With HSE06, we obtain for La<sub>2</sub>ZnMnO<sub>6</sub> (C2/m, monoclinic) an ε<sub>∞</sub> of 5.31, a refractive index of 2.30, a refractive index anisotropy (Δn) of 0.045, a reflectance R (hν < E<sub>g</sub>) of 0.156 and an electronic part of the polarisability (α<sub>el</sub>) of 16.6 Å³ per formula unit. With r2SCAN, we obtain for AgBiF<sub>4</sub> (P4/mmm, tetragonal) a linear strain along a (%) per 1% increase in volume of 0.25 and a percent c-axis strain at 1% volumetric strain of 0.51.